PBE+D3(BJ) run on ZrPtSe4 [P-3m1], -0.8% biaxial strain in the (0001) plane finished: cell volume per atom = 22 Å³/atom